tetragonal Bi₂O₂S in I4/mmm, (101) face, slab thickness = 7.4 Å; DFT-PBE; surface formation energy 0.27 J m-2
Si5C4Ge in Cm, Ga substituting for Si (site 2 of 5), 1 in 15; SevenNet-0 (machine-learned potential); substitution energy 0.68 eV
rhombohedral Zn₃CdTe₃Se in R3m; optB88-vdW; hole conductivity effective mass (directional harmonic mean) 0.167 m_0
GaAl2As2P in Cm; DFT-PBE; ρ 3.724 g/cm³; average distance from each atom to its closest neighbor 2.420 Å; unit cell dimension a 13.27 Å; b-axis length 4.002 Å; unit cell dimension c 5.654 Å; lattice angle β of the conventional cell 115.2 °
tetragonal NbGe₂ (niobium germanide) in I4/mmm, (001) face, slab thickness = 17.0 Å; DFT-PBEsol; average distance from each atom to its closest neighbor 2.687 Å; slab thickness d between the centres of the outermost atoms 15.07 Å; minimum atomic pair distance r_min 2.617 Å
CuPt-ordered Ga₂PAs, (112̄0) face, slab thickness = 8.0 Å; DFT-PBE; VBM depth below vacuum 5.15 eV
Mg2HgS2Se in P3m1, Br substituting for Se, 1 in 4; PBEsol+D3 (remark: doubtful: it includes the strain energy of another functional's geometry); substitution energy 0.36 eV
IrPtGeSi in P21/m, (010) surface, 7.2 Å film; DFT (LDA); mean density of states in a window of roughly ±0.2 eV centred on EF 0.464 states/eV per atom